DFT results

crystal  system  theory  remark  work function φ [eV]
AgGaSeTe  nanosheet, using the InGaSeTe cell parameters  PBE  doubtful  4.79